Simulation summary

compound	method	nearest-neighbour B_ads–Rh_surf distance [Å]	intramolecular F–B bond length of the adsorbed species [Å]
BF2_ads on rhodium (211)	rev-vdW-DF2	2.20	1.36